Calculated properties

With r2SCAN+rVV10, we obtain for rock salt YSe a density ρ of 5.90 g/cc, an atomisation energy per atom of 5.56 eV atom⁻¹ and a D(E_F) of 0.49 per eV per atom. Calculations on tetragonal Mn₅SiB₂ (I4/mcm) with GGA-PBE yield a volume of 9.9 Å³/atom. With r²SCAN, we obtain for BaZr(BO3)2 (R-3m) a heat of formation of -3.17 eV atom⁻¹. Calculations on WBr2Cl (Fddd) with r2SCAN+U yield a density ρ of 5.34 g/cc and a ΔE vs. competing phases of -9 meV per atom. With r²SCAN, we obtain for tetragonal Co₉P (P4/m) a volume of 10.8 Å³/atom. With RPBE against the same mixture, we obtain for Ti4O5 (I4/m) (compare: mixture) an E_RPBE(compound) − E_RPBE(competing-phase mixture) of 51 meV per atom. Calculations on spinel CdIn₂Se₄ (gap: G0W0, wavelength: 589, thickness: 500) with an independent-particle absorption spectrum (r2SCAN+rVV10, shifted to G0W0's gap) yield a calculated blueshift of the optical absorption onset from the electronic band gap of 0.36 eV, an index of refraction at 589 nm of 3.03 and a double refraction for 589 nm light of 0.000. Calculations on tetragonal Ta₄NiP (P4/mcc) with r²SCAN yield a magnetic moment per atom of 0.00 μB per atom. Calculations on CaB2O4 (Pbcn) (no spin) with r2SCAN+rVV10 yield a density ρ of 2.76 g/cc and an atomisation energy per atom of 6.69 eV atom⁻¹. As measured, CaB2O4 (I, Pbcn) has a density of 2.702 g/cm³. With r²SCAN, we obtain for orthorhombic FePd₂Te₂ (Ibam) a highest magnetic moment on any atom of 2.95 Bohr magnetons, a μ_0M of 0.30 T, an abs((N_↑ − N_↓)/(N_↑ + N_↓)) at E_F of 17 % and a FM stabilisation energy against the most favourable competing order of 4 meV per magnetic atom. With GGA-PBE, we obtain for FeTiTaO6 (P-421m) a magnetic moment per atom of 0.00 μB per atom. With HSE06, we obtain for KNa2Au3Se3 (P21/m) a calculated min. direct gap of 2.71 eV. Calculations on Co4Be2AlB (I4/mmm) with r²SCAN yield a volume of 8.9 Å³/atom. With r²SCAN, we obtain for Zr5Os3 (P63/mcm) a heat of formation of -0.40 eV atom⁻¹. Calculations on rhombohedral Lu₂Co₃Al (R-3m) with r²SCAN (remark: the magnetic order is undecided) yield a highest magnetic moment on any atom of 1.61 Bohr magnetons, a μ_0M of 0.48 T, an abs((N_↑ − N_↓)/(N_↑ + N_↓)) at E_F of 28 % and a FM stabilisation energy against the most favourable competing order of 2 meV per magnetic atom. Calculations on elpasolite Cs₂NaYBr₆ (Fm-3m) with r²SCAN yield a density ρ of 3.90 g/cc, a ΔE vs. competing phases of -15 meV per atom and an atomisation energy per atom of 3.56 eV atom⁻¹. In experiments on Cs2NaYBr6 (Fm-3m), the density is 3.9 g/cm³ (Ce-doped).